Computed values

| compound | case | functional | remark | result |
|---|---|---|---|---|
| Ga vacancy decorated with H near the interface of an Al2O3 overlayer on GaN(0001) | 3.4 Å from the Al2O3/Ga-face GaN(0001) interface (interface 1), on the GaN side | HISS | one site in one model; the defect moves or rebonds away from this site; includes a wider rearrangement of the stack; the same calculation in HSE06 missed its lab check | (+4/+3) charge transition level above the VBM of GaN 0.94 eV; (+3/-1) charge transition level above the VBM of GaN 1.93 eV |
| near-interface Ga dangling bond (three N neighbours) with an extra H, Si3N4 on polar-face GaN | 0.6 Å from the Si3N4/Ga-face GaN(0001) interface (interface 1), on the GaN side | TASK | one site in one model; one charge is only metastable; a lower structure may be missing; the passivant doesn't stay bonded at the defect; a form with H as a separate proton is probably lower; the defect moves or rebonds away from this site; the same calculation in HSE06 missed its lab check | (0/-1) charge transition level above the VBM of GaN 4.67 eV |
| an N vacancy near the interface of Al2SiO5 on GaN(0001) | 3.5 Å into the GaN from interface 2, the N face, (000-1), of GaN against Al2SiO5, at a site bonded to 4 Ga | HSE06 | one site in one model; a metastable level; this method missed its lab check | (0/-1) charge transition level above the VBM of GaN 3.12 eV; energy from the 0/-1 defect transition level up to the GaN CBM 0.09 eV; 0/-1 trap level above the valence band edge of amorphous Al2SiO5 4.07 eV; conduction band minimum of amorphous Al2SiO5 minus the (0/-1) charge transition level 1.65 eV |
| a Ga vacancy near the interface of SiO2 on the polar faces of GaN | 1.2 Å into the GaN from interface 2, the N face, (000-1), of GaN against SiO2, at a site bonded to 4 N | TASK | one site in one model; a metastable level in HSE06; the defect moves or rebonds away from this site; the same calculation in HSE06 missed its lab check | (-1/-2) charge transition level above the VBM of GaN 1.31 eV |
| interstitial H near the interface of pseudomorphic Al0.5Ga0.5N on GaN(0001) | 5.3 Å into the GaN from interface 1, the Ga face, (0001), of GaN against Al0.5Ga0.5N, bonded to 1 N at charge +1, bonded to 3 Ga at charge -1 | TASK | one site in one model; its depth differs with its charge; the same calculation in HSE06 missed its lab check | (+1/-1) charge transition level above the VBM of GaN 2.48 eV |